First-principles data

Crystal & Symmetry & System & Method & Remark & Result \\
\hline
ZnInGaSe4 & I-4 & gap: own, wavelength: 589, thickness: 500 & r2SCAN & - & computed absorption onset offset E$_{onset}$ − E$_{g}$ 0.04 eV; computed Kane energy parameter of the lowest vertical band-to-band transition 6.74 eV; optical constant n at 589 nm 2.75; birefringence value (Δn) at λ = 589 nm 0.005 \\
Tb$_{3}$Co$_{2}$Ge$_{3}$ & Cmcm & - & r2SCAN & 4f moments left out & magnetic moment per atom 0.00 μ_B/atom \\
Y$_{2}$InN & P6$_{3}$/mmc & - & r2SCAN & - & theoretical density 6.00 g/cm3; energy relative to competing phases 100 meV atom⁻¹; cohesive energy per atom 5.06 eV/atom; total density of states (TDOS) at E$_{F}$ 0.53 per eV per atom \\
Zr3Te & I-4 & (121) surface & r2SCAN & - & surface formation energy 1.36 J m-2 \\